Computed values

Task: estimate the DFT-HSE06 result for oxygen vacancy near the SiO₂/GaN(1-100) interface (in a-SiO₂, 4.3 Å from interface 2, site bonded to 2 Si, E_F at the GaN VBM, referenced to molecular O₂) (remark: one site in one model; not checked against measurements).
Answer: formation energy (charge +1) 3.38 eV and formation energy (charge 0) 5.21 eV